Computed values

bond cleavage in adsorbed AlH2(N(CH3)2) yielding the adsorbates AlH2 and N(CH3)2 on aluminum-terminated Al3Ta(110) was studied in RPBE//rev-vdW-DF2 (remark: this method puts whole depositions too far uphill), where its reaction energy E_rxn, non-interacting separate adsorbates equals 0.48 eV. δ-elemental gallium (structure optimized with r2SCAN) was studied in r²SCAN + Boltzmann transport with a constant mean free path (remark: not checked against measurements), where its three-axis-averaged transverse orbital Δρ/ρ(0) at Bℓ = 100 T nm (ℓ the mean free path) equals 10 %, its three-axis-averaged transverse orbital Δρ/ρ(0) at Bℓ = 1000 T nm (ℓ the mean free path) equals 140 %, its three-axis-averaged longitudinal orbital magnetoresistance at Bλ = 100 T·nm equals 6.1 % and its three-axis-averaged longitudinal orbital magnetoresistance at Bλ = 1000 T·nm equals 58 %. Cu65O35 as a non-crystalline solid (quenched from the melt, no thermal motion) was studied in r²SCAN + Kubo-Greenwood on PBEsol geometries (remark: this method missed its lab check on glasses; the true value may be far higher, owing to localization; a learned potential made the glass), where its residual resistivity equals 645 micro-ohm cm. Within rev-vdW-DF2, the reaction Zn(C2H5)(hfac)* → Zn(hfac)* + C2H5* on Cu(111) (hfac: hexafluoroacetylacetonate) (remark: this method missed its lab check) is found to have an intrinsic activation energy of the surface step, from the adsorbed reactant of 0.22 eV and an E_TS relative to the gas-phase reactant of -0.91 eV. In-doped wurtzite AlN (8.33% of cations replaced), dopants in full columns along [0001] (Al44In4N48 periodic cell, no epitaxial constraint, relaxed lattice, free of domain walls) was studied in hybrid DFT (HSE06) (remark: the same calculation in r2SCAN+rVV10 missed its lab check), where its d33 equals 5.1 pm/V, its d31 equals -2.2 pm/V, its d15 equals -3.0 pm/V and its thin-film piezoelectric coefficient d33,f along c, substrate-clamped equals 3.86 pm/V. Rh on Al's site in zinc-blende AlAs [F-43m] was studied in DFT (r2SCAN), where its net atomic charge of Rh from Bader analysis, defect charge state +2 equals -0.01 e. An O atom (bonded to 1 In and 3 Zn; 3.85 Å from the defect) at an O vacancy holding one H (charge +1; as H on metal; the missing O was bonded to 4 Zn; nearest metals Zn at 1.8 Å, Zn at 1.8 Å, Zn at 2.4 Å, Zn at 2.9 Å and Zn at 3.1 Å) in indium zinc oxide (amorphous, 1 In per 5 Zn) was studied in LAK on r²SCAN geometries (remark: such values missed their lab check; a learned potential made the glass), where its ¹⁷O NMR quadrupolar coupling parameter C_Q equals 1.92 MHz. Within RPBE//rev-vdW-DF2, the loss of one H atom from adsorbed CH3C(C)CH2 to the Ru(10-11) surface, leaving CH3C(C)CH* and H* (remark: not checked against measurements) is found to have a reaction energy E_rxn, non-interacting separate adsorbates of -0.47 eV. an isolated neutral V–Cr atom pair (head-on impact, CM-frame energies, lowest electronic state obtained) was studied in scalar-relativistic r²SCAN (remark: not checked against measurements), where its turning-point distance for a collision energy of 300 eV equals 0.687 Å, its turning-point distance for a collision energy of 1000 eV equals 0.504 Å and its turning-point distance for a collision energy of 3000 eV equals 0.3379 Å. the elementary step cyclo-C6* → open-chain C6* over Si-terminated CoSi2(111) (chain-C6: a chain of bare carbon atoms, ring-C6: a ring of bare carbon atoms) was studied in r²SCAN+rVV10//rev-vdW-DF2 (remark: not checked against measurements; the surface itself rearranges), where its reaction energy E_rxn, non-interacting separate adsorbates equals -1.57 eV. An Al interstitial defect in baddeleyite (zirconium oxide) (in the lowest-energy configuration along its migration path) was studied in DFT (r2SCAN) (remark: not checked against measurements), where its lowest principal value of the defect elastic dipole, q = +3, Fermi energy at the valence-band maximum (expansion positive) equals -3.3 eV, its intermediate principal value of the elastic dipole tensor (positive = expansive) for charge state +3, Fermi level at the VBM equals 8.7 eV and its P_1 in the +3 charge state for E_F = E_v (elastic dipole principal values ordered P_1 ≥ P_2 ≥ P_3, positive for dilatation of the crystal) equals 18.6 eV. Within DD-RSH-CAM, a Ta interstitial defect in cubic boron monoarsenide [F-43m] is found to have a shortest Ta–B bond length, q = +2 of 2.10 Å and a shortest Ta–B bond length, q = -1 of 2.13 Å. Within transition-state theory on rev-vdW-DF2//r²SCAN+rVV10, the reaction EtSH → SEt* + H* (by S-H scission, with the H going to the surface's N; EtSH = ethanethiol) on clean TiN(100) surface (lateral cell area 1.16 nm², under 10 Pa of gas) (remark: this method missed its lab check on sticking probabilities; the product can fall back, so it assumes a further step that takes 1 s; with estimated vibrations) is found to have a log10(net TOF / s⁻¹) at 150 °C, without competing reactions of -4.9, a log10(net TOF / s⁻¹) at 250 °C, without competing reactions of -6.4, a log10(net TOF / s⁻¹) at 350 °C, without competing reactions of -7.4 and a log10(net TOF / s⁻¹) at 450 °C, without competing reactions of -8.1. Be/O co-substituted wurtzite Al0.67Sc0.33N (4.17% of cation sites Be, 4.17% of anion sites O) (fully relaxed Al30Sc16Be2N46O2 supercell, one special quasi-random structure) was studied in r²SCAN+rVV10 (remark: the same calculation in HSE06 missed its lab check), where its calculated band gap (counting any defect levels) equals 3.65 eV. An O atom (bonded to 3 In and 1 Zn; 3.04 Å from the defect) at an O vacancy (charge +2; the missing O was bonded to 1 In and 2 Zn; nearest metals Zn at 2.2 Å, Zn at 2.3 Å, In at 2.4 Å, Zn at 3.1 Å and In at 3.1 Å) in amorphous In-Ga-Zn oxide (In:Ga:Zn = 2:1:3) was studied in DFT (r2SCAN) (remark: not checked against measurements; a learned potential made the glass; without the cell's charged background, about 0.2 eV higher per unit of positive charge; with the core hole its sign may differ), where its initial-state oxygen 1s core-electron binding energy minus its mean value in the film without defects equals 0.64 eV and its initial-state chemical shift of the O 1s XPS binding energy from the same atom's defect-free value equals 0.75 eV. Within RPBE, Ru at the Cu/TaN coincidence phase boundary, (111) plane of Cu against the Ta-terminated (0001) plane of WC-type TaN (one impurity atom per 0.66 nm², near-coincidence match of 4:3 surface cells, in-plane rotation 30°, misfit accommodated by straining TaN -0.6% and -0.6%) (remark: not checked against measurements; an idealized interface, with no sites tried inside the TaN) is found to have a segregation energy at the most stable site, relative to a substitutional site in bulk Cu (negative = favorable segregation) of -1.02 eV. Ta(HBr)(NH)Br2* decomposition to Ta(NH)Br2* and HBr* over the N-terminated (10-11) facet of epsilon-TaN was studied in RPBE//rev-vdW-DF2 (remark: this method puts whole depositions too far uphill), where its reaction energy E_rxn, non-interacting separate adsorbates equals -0.44 eV. Within RPBE, the jump of one host Zr atom into a neighboring Zr vacancy in Zr2Si [I4/mcm] (2.96 Å jump with fractional vector -0.32, -0.32, 0) (remark: not checked against measurements; not relaxed in its magnetic state) is found to have a forward hop barrier of 0.74 eV. Within ωB97X-D3(BJ), the transition state for the gas-phase addition reaction VOCl3 + N2H4 → V(NH2NH)(OH)Cl3 (via the spin-singlet route) is found to have an absolute value of the imaginary frequency of 1651 cm^-1 and a q_Hirshfeld (first reactant fragment) of -0.42 e. Within PBEsol on HSE06 geometries, a Zr monovacancy in zircon-type ZrSiO4 (charge +1, spin 1/2, about C1 symmetry, nucleus: O with 1 Si at 1.63 Å and 2 Zr at 2.11 to 2.32 Å, 2.77 Å from the atom with the most spin) (remark: the state is in doubt) is found to have an isotropic hyperfine parameter a for ¹⁷O of -3.75 MHz, a uniaxial hyperfine constant b of the oxygen-17 nucleus (A∥ = a + 2b) of -6.98 MHz and a Voronoi spin population of the atom of 0.042 electrons. Within HSE06 (partly with r²SCAN force constants) + T-matrix and Boltzmann transport, O on N's site in wurtzite AlN [P63mc] (charge +1, no free-carrier scattering, 1e20 defects/cm³, averaged over directions) (remark: the same calculation in r2SCAN missed its lab check on dopants that give free carriers) is found to have a lattice thermal conductivity at room temperature with defect scattering from the mass difference only of 339 W/(m·K). Within r²SCAN-D4//ωB97X-D3(BJ), the gas-phase dissociation ZrCpBr → ZrCp + Br (remark: not checked against measurements; a ground state's spin is unsure) is found to have a D_0 of 4.93 eV. Within hybrid DFT (HSE06), a B interstitial defect in indium gallium zinc oxide [P2/m] (cation-ordered cell, lowest-energy image of the migration path) (remark: a rival form or path lies close; not checked against measurements) is found to have a lowest principal value of the defect elastic dipole, q = +3, Fermi energy at the valence-band maximum (expansion positive) of 5.2 eV, an intermediate principal value of the elastic dipole tensor (positive = expansive) for charge state +3, Fermi level at the VBM of 12.9 eV and a P_1 in the +3 charge state for E_F = E_v (elastic dipole principal values ordered P_1 ≥ P_2 ≥ P_3, positive for dilatation of the crystal) of 33.4 eV. Within r²SCAN+rVV10, an inhibitor layer of iodoethane (bound by EtI + H* → C2H5* + HI) on a-Si3N4 slab terminated by NH2 (4.3 nm⁻²) and NH (4.3 nm⁻²) (1.16 nm² supercell, coverage of 0.9 molecules/nm²) (remark: one patch of a glass that a learned potential made; the slab has a lower form; this layer may not form) is found to have an average C-N bond length to the surface of 1.46 Å, a mean net Bader charge of the largest adsorbed fragment per molecule of 0.36 e and an inhibitor-induced change in the dipole moment of the cell, relative to the uninhibited surface, positive if its positive end points away from the surface of -0.03 e Å.